half-Heusler YAuSn (F-43m), interstitial H by r2SCAN, against HSE06's band edges => formation energy of interstitial H⁺ with the Fermi level at the valence band maximum 1.66 eV